Computed values

When Rb5NaS2Te (P4/mmm) is calculated with DFT-PBEsol, the Voigt–Reuss–Hill shear modulus is 4.49 GPa, the Hill Young's modulus E_H is 12.08 GPa, the c11 is 25.21 GPa, the c12 is 3.11 GPa, the c13 is 7.88 GPa and the c33 is 29.83 GPa.
We ran DFT-PBEsol on cubic KPN2 (Fd-3m) and found that its Voigt–Reuss–Hill shear modulus is 105.1 GPa, its Hill Young's modulus E_H is 262.9 GPa, its c11 is 253.7 GPa, its c12 is 136.6 GPa and its c44 is 155.4 GPa.
When chalcopyrite CuGaTe2 (I-42d) is calculated with DFT-PBEsol, the Voigt–Reuss–Hill shear modulus is 26.59 GPa, the Hill Young's modulus E_H is 68.89 GPa, the c11 is 79.19 GPa, the c12 is 44.89 GPa, the c13 is 44.66 GPa and the c33 is 78.73 GPa. When CuGaTe2 (I-42d) is measured, the Young's modulus is 60.4 GPa (chalcopyrite, ultrasound).
We ran PET-OMAD-S (machine-learned potential) on hexagonal KGeAs (P63mc) and found that its Voigt–Reuss–Hill shear modulus is 20.51 GPa, its Hill Young's modulus E_H is 50.91 GPa, its c11 is 63.96 GPa, its c12 is 22.12 GPa, its c13 is 18.37 GPa and its c33 is 51.50 GPa.
We ran PET-MAD-S 1.6+D3(BJ) (machine-learned potential) on tetragonal potassium gold iodide (K5AuI4) (I4/mmm) and found that its Voigt–Reuss–Hill shear modulus is 7.23 GPa, its Hill Young's modulus E_H is 18.33 GPa, its c11 is 22.71 GPa, its c12 is 14.64 GPa, its c13 is 2.07 GPa and its c33 is 35.37 GPa.
When Cd2SnS2Se (P3m1) is calculated with PET-OMat-S (machine-learned potential), the Voigt–Reuss–Hill shear modulus is 24.26 GPa, the Hill Young's modulus E_H is 63.84 GPa, the c11 is 87.75 GPa, the c12 is 43.46 GPa, the c13 is 40.92 GPa and the c33 is 93.18 GPa.
When MnZn2CoSe4 (P-42m) is calculated with MACE-MPA-0 (machine-learned potential) (remark: doubtful: it relaxed to a cell whose proportions differ from the given one's by over 8%), the Voigt–Reuss–Hill shear modulus is 15.81 GPa, the Hill Young's modulus E_H is 38.82 GPa, the highest zone-center phonon frequency of the computed cell is 199.7 cm-1, the energy of mixing ΔE_mix (reference states: MnCo3Se4 and MnZn3Se4, both in space group P-43m) is 49.30 meV atom⁻¹, the polycrystalline Poisson's ratio ν (Hill average) is 0.228 and the polycrystalline P-wave velocity is 2.987 km/s.
We ran MACE-MPA-0 (machine-learned potential) on tetragonal Ti-Co-Ni-Al compound Ti2CoNi3Al6 (I4mm) and found that its Voigt–Reuss–Hill shear modulus is 81.77 GPa, its Hill Young's modulus E_H is 208.0 GPa, its highest zone-center phonon frequency of the computed cell is 342.8 cm-1, its energy of mixing ΔE_mix (reference states: TiNi2Al3 and TiCo2Al3, both in space group P4/mmm) is 2.660 meV atom⁻¹, its polycrystalline Poisson's ratio ν (Hill average) is 0.272 and its polycrystalline P-wave velocity is 7.130 km/s.
When monoclinic lithium copper oxide (Li5CuO4) (C2/m) is calculated with MACE-MPA-0 (machine-learned potential), the Voigt–Reuss–Hill shear modulus is 42.03 GPa, the Hill Young's modulus E_H is 107.2 GPa, the polycrystalline Poisson's ratio ν (Hill average) is 0.275, the polycrystalline P-wave velocity is 7.104 km/s, the aggregate shear-wave velocity V_S is 3.956 km/s and the θ_D^el is 608.1 K.
When trigonal potassium lanthanum barium fluoride (KLaBaF6) (P3) is calculated with PET-MAD-S 1.6 (machine-learned potential) (remark: doubtful), the Voigt–Reuss–Hill shear modulus is 28.58 GPa, the Hill Young's modulus E_H is 74.72 GPa, the c11 is 99.51 GPa, the c12 is 49.52 GPa, the c13 is 41.80 GPa and the c33 is 117.2 GPa.
When rhombohedral tin zirconium chloride (SnZrCl6) (R-3) is calculated with DFT-PBEsol, the Voigt–Reuss–Hill shear modulus is 10.02 GPa, the Hill Young's modulus E_H is 24.66 GPa, the c11 is 26.64 GPa, the c12 is 4.35 GPa and the c13 is 11.88 GPa.
When cubic barium aluminum bismuth oxide (Ba2AlBiO6) (Fm-3m) is calculated with SevenNet-0 (machine-learned potential), the Voigt–Reuss–Hill shear modulus is 76.63 GPa, the Hill Young's modulus E_H is 190.5 GPa, the polycrystalline Poisson's ratio ν (Hill average) is 0.243, the polycrystalline P-wave velocity is 5.617 km/s, the aggregate shear-wave velocity V_S is 3.274 km/s and the θ_D^el is 447.7 K.
When cubic Ag4I3Cl (Pm-3m) is calculated with DFT (LDA), the Voigt–Reuss–Hill shear modulus is 15.20 GPa, the Hill Young's modulus E_H is 41.94 GPa, the highest zone-center phonon frequency of the computed cell is 135.0 cm-1, the polycrystalline Poisson's ratio ν (Hill average) is 0.380, the polycrystalline P-wave velocity is 3.296 km/s and the aggregate shear-wave velocity V_S is 1.452 km/s.
When monoclinic Mo2Nb2CN3 (P2/m) is calculated with SevenNet-0 (machine-learned potential), the Voigt–Reuss–Hill shear modulus is 49.07 GPa, the Hill Young's modulus E_H is 135.2 GPa, the polycrystalline Poisson's ratio ν (Hill average) is 0.378, the polycrystalline P-wave velocity is 5.474 km/s, the aggregate shear-wave velocity V_S is 2.428 km/s and the θ_D^el is 369.4 K.
We ran PET-OMat-S (machine-learned potential) on monoclinic Cd2MgGe3As6 (C2) and found that its Voigt–Reuss–Hill shear modulus is 21.10 GPa, its Hill Young's modulus E_H is 55.33 GPa, its highest zone-center phonon frequency of the computed cell is 295.9 cm-1, its polycrystalline Poisson's ratio ν (Hill average) is 0.311, its polycrystalline P-wave velocity is 3.991 km/s and its aggregate shear-wave velocity V_S is 2.090 km/s.
When tetragonal In3CuP2Se2 (P-4m2) is calculated with PET-OMAD-S (machine-learned potential), the Voigt–Reuss–Hill shear modulus is 25.45 GPa, the Hill Young's modulus E_H is 67.17 GPa, the c11 is 105.2 GPa, the c12 is 31.27 GPa, the c13 is 51.34 GPa and the c33 is 80.44 GPa.
We ran PET-MAD-S 1.6 (machine-learned potential) on Pd3PtPb4 (Pm) and found that its Voigt–Reuss–Hill shear modulus is 20.35 GPa, its Hill Young's modulus E_H is 56.38 GPa, its polycrystalline Poisson's ratio ν (Hill average) is 0.385, its polycrystalline P-wave velocity is 2.886 km/s, its aggregate shear-wave velocity V_S is 1.246 km/s and its θ_D^el is 151.3 K.
We ran PET-OMat-S (machine-learned potential) on orthorhombic magnesium mercury telluride (MgHgTe2) (Pmn21) and found that its Voigt–Reuss–Hill shear modulus is 12.65 GPa, its Hill Young's modulus E_H is 33.70 GPa, its polycrystalline Poisson's ratio ν (Hill average) is 0.332, its polycrystalline P-wave velocity is 2.999 km/s, its aggregate shear-wave velocity V_S is 1.504 km/s and its θ_D^el is 152.6 K.
We ran GFN1-xTB (tight binding) on tetragonal gallium aluminum phosphide (GaAl4P5) (I-4) and found that its Voigt–Reuss–Hill shear modulus is 36.90 GPa, its Hill Young's modulus E_H is 93.12 GPa, its c11 is 107.1 GPa, its c12 is 40.45 GPa, its c13 is 48.05 GPa and its c33 is 98.96 GPa.
When monoclinic sodium lithium indium oxide (Na2Li3InO4) (C2) is calculated with DFT-HSE06, the Voigt–Reuss–Hill shear modulus is 29.35 GPa, the Hill Young's modulus E_H is 76.64 GPa, the highest zone-center phonon frequency of the computed cell is 600.9 cm-1, the energy of mixing ΔE_mix (reference states: Li5InO4 and Na5InO4, both in space group C2/m) is 34.09 meV atom⁻¹, the polycrystalline Poisson's ratio ν (Hill average) is 0.306 and the polycrystalline P-wave velocity is 5.629 km/s.
We ran MACE-MPA-0 (machine-learned potential) on Na7BiO6 (R3) and found that its Voigt–Reuss–Hill shear modulus is 23.93 GPa, its Hill Young's modulus E_H is 62.80 GPa, its c11 is 90.83 GPa, its c12 is 50.26 GPa, its c13 is 37.04 GPa and its c33 is 76.57 GPa.
When monoclinic magnesium cobalt nickel oxide (Mg4CoNiO6) (C2/m) is calculated with DFT-PBEsol, the Voigt–Reuss–Hill shear modulus is 101.4 GPa, the Hill Young's modulus E_H is 255.1 GPa, the highest zone-center phonon frequency of the computed cell is 610.6 cm-1, the largest single-site spin moment (m_max) is 2.535 μB, the energy of mixing ΔE_mix (reference states: Mg2NiO3 and Mg2CoO3, both in space group P-3m1) is 10.60 meV atom⁻¹ and the polycrystalline Poisson's ratio ν (Hill average) is 0.257.
We ran PET-OMAD-S (machine-learned potential) on hexagonal Ca-Pt-Al-Sn compound Ca3PtAl3Sn2 (P-62m) and found that its Voigt–Reuss–Hill shear modulus is 42.05 GPa, its Hill Young's modulus E_H is 103.1 GPa, its c11 is 103.3 GPa, its c12 is 29.18 GPa, its c13 is 46.65 GPa and its c33 is 117.8 GPa.
We ran PET-MAD-S 1.6 (machine-learned potential) on tetragonal Ba-Mg-Au-Zn compound BaMg2AuZn (I4mm) and found that its Voigt–Reuss–Hill shear modulus is 15.46 GPa, its Hill Young's modulus E_H is 41.14 GPa, its c11 is 53.09 GPa, its c12 is 32.70 GPa, its c13 is 34.78 GPa and its c33 is 53.37 GPa.